GGA-PBEsol predicts that Ti2PSn [P63/mmc] (on the lattice of Ti2BSn) has a theoretical band gap of 0.0 eV.
GGA-PBE gives ordered Sn<sub>0.2</sub>Si<sub>0.8</sub>C [P3m1] a theoretical band gap of 0.6 eV.